First-principles data

| Formula | Symmetry | Theory | Result |
|---|---|---|---|
| Mg2NiRhSb2 | Ibam | r²SCAN | unscreened intraband plasma energy 3.52 eV; unscreened plasma energy (minimum over polarisation directions) 3.05 eV; lowest bulk plasmon energy 16.08 eV; solar absorptance at zero transmittance 53 %; luminous transmittance of a 10 nm thick film 48 %; hyperbolic window width 0.00 eV |
| TiNbS4 | C2/m, no. 12 | r2SCAN+rVV10 | unscreened intraband plasma energy 3.42 eV; unscreened plasma energy (minimum over polarisation directions) 1.36 eV; lowest bulk plasmon energy 21.07 eV; onset of interband transitions 0.42 eV; solar absorptance at zero transmittance 61 %; luminous transmittance of a 10 nm thick film 48 % |
| Zr2PtP | P21/m, no. 11 | r²SCAN | unscreened intraband plasma energy 3.00 eV; unscreened plasma energy (minimum over polarisation directions) 2.04 eV; lowest bulk plasmon energy 17.40 eV; solar absorptance at zero transmittance 49 %; luminous transmittance of a 10 nm thick film 29 %; hyperbolic window width 0.00 eV |
| Sr2InSn6 | Immm, no. 71 | r²SCAN | unscreened intraband plasma energy 4.50 eV; unscreened plasma energy (minimum over polarisation directions) 3.68 eV; lowest bulk plasmon energy 12.09 eV; solar absorptance at zero transmittance 42 %; luminous transmittance of a 10 nm thick film 18 %; hyperbolic window width 0.00 eV |
| Ba2FeRhO6 | Fm-3m | r2SCAN+U | unscreened intraband plasma energy 2.10 eV; lowest bulk plasmon energy 0.78 eV; energy width of the transparent range above the plasmon 0.19 eV; solar absorptance at zero transmittance 73 %; luminous transmittance of a 10 nm thick film 70 %; mean imaginary dielectric constant ε₂ due to interband transitions at wavelengths of 800 to 2500 nm 2.5 |
| Ag3In2Ga | Cmcm, no. 63 | r²SCAN | unscreened intraband plasma energy 7.30 eV; unscreened plasma energy (minimum over polarisation directions) 7.17 eV; lowest bulk plasmon energy 10.07 eV; −Re(ε)/Im(ε) at a wavelength of 633 nm 1.3; solar absorptance at zero transmittance 20 %; luminous transmittance of a 10 nm thick film 22 % |
| CeCd3 | Fm-3m, no. 225 | r²SCAN | unscreened intraband plasma energy 4.50 eV; lowest bulk plasmon energy 9.71 eV; −Re(ε)/Im(ε) at a wavelength of 633 nm 0.17; solar absorptance at zero transmittance 43 %; luminous transmittance of a 10 nm thick film 27 %; mean imaginary dielectric constant ε₂ due to interband transitions at wavelengths of 800 to 2500 nm 26 |
| Li5Pt2Si | P-4m2, no. 115 | r²SCAN | unscreened intraband plasma energy 4.76 eV; unscreened plasma energy (minimum over polarisation directions) 3.67 eV; lowest bulk plasmon energy 12.61 eV; −Re(ε)/Im(ε) at a wavelength of 633 nm 1.1; solar absorptance at zero transmittance 32 %; luminous transmittance of a 10 nm thick film 40 % |
| Y2RuAuAl4 | Amm2 | r²SCAN | unscreened intraband plasma energy 3.61 eV; unscreened plasma energy (minimum over polarisation directions) 2.62 eV; lowest bulk plasmon energy 15.32 eV; −Re(ε)/Im(ε) at a wavelength of 633 nm 0.04; solar absorptance at zero transmittance 44 %; luminous transmittance of a 10 nm thick film 25 % |
| Ca2CoIr3 | R-3m, no. 166 | r²SCAN | unscreened intraband plasma energy 4.04 eV; unscreened plasma energy (minimum over polarisation directions) 3.39 eV; −Re(ε)/Im(ε) at a wavelength of 633 nm 0.34; solar absorptance at zero transmittance 34 %; luminous transmittance of a 10 nm thick film 17 %; hyperbolic window width 0.00 eV |
| Ti3C2Sb | P63/mmc, no. 194 | r²SCAN | unscreened intraband plasma energy 4.62 eV; unscreened plasma energy (minimum over polarisation directions) 2.76 eV; lowest bulk plasmon energy 19.68 eV; −Re(ε)/Im(ε) at a wavelength of 633 nm 0.32; solar absorptance at zero transmittance 42 %; luminous transmittance of a 10 nm thick film 36 % |
| MgTaCoRu | F-43m, no. 216 | r²SCAN | unscreened intraband plasma energy 2.28 eV; lowest bulk plasmon energy 16.14 eV; solar absorptance at zero transmittance 46 %; luminous transmittance of a 10 nm thick film 20 %; mean imaginary dielectric constant ε₂ due to interband transitions at wavelengths of 800 to 2500 nm 37 |
| Mn4AlSiC2 | P-6m2 | r²SCAN | unscreened intraband plasma energy 2.87 eV; unscreened plasma energy (minimum over polarisation directions) 2.24 eV; lowest bulk plasmon energy 13.75 eV; solar absorptance at zero transmittance 47 %; luminous transmittance of a 10 nm thick film 20 %; hyperbolic window width 0.00 eV |
| Pd6AgZn2 | Fmmm | r²SCAN | unscreened intraband plasma energy 6.05 eV; unscreened plasma energy (minimum over polarisation directions) 5.93 eV; −Re(ε)/Im(ε) at a wavelength of 633 nm 0.42; solar absorptance at zero transmittance 35 %; luminous transmittance of a 10 nm thick film 28 %; hyperbolic window width 0.00 eV |
| MoCrFe4 | F-43m, no. 216 | r²SCAN | unscreened intraband plasma energy 3.16 eV; lowest bulk plasmon energy 9.69 eV; solar absorptance at zero transmittance 38 %; luminous transmittance of a 10 nm thick film 13 %; mean imaginary dielectric constant ε₂ due to interband transitions at wavelengths of 800 to 2500 nm 46 |
| Ca2Ag4Ga5 | Immm, no. 71 | r²SCAN | unscreened intraband plasma energy 4.40 eV; unscreened plasma energy (minimum over polarisation directions) 3.05 eV; lowest bulk plasmon energy 11.55 eV; −Re(ε)/Im(ε) at a wavelength of 633 nm 0.54; solar absorptance at zero transmittance 34 %; luminous transmittance of a 10 nm thick film 25 % |